Computed values

r²SCAN gives P1 Sc3(001) (Pnma) (P-terminated, with 3 Sc beneath) an outer atoms move out from slab middle (P) of -0.30 Å.
HSE06 predicts that Ba1 P10 Si7(01-1) (P1) (P-terminated, with Si and P beneath, from the bulk band edges) has an electron affinity of 3.76 eV.
r2SCAN with HSE06 band edges gives N on O's site in Ba(ClO3)2·H2O (C2/c) (site 8f at 0.12 0.36 0.12) a unpaired electrons (charge +1) of 0.00, a unpaired electrons (charge 0) of 1 and a unpaired electrons (charge -1) of 0.00.
HSE06 predicts that a configurationally random alloy of Sn(Se1−xTex)2 (x = 0.3705) (P-3m1) has a least direct gap at the points calculated of 1.48 eV.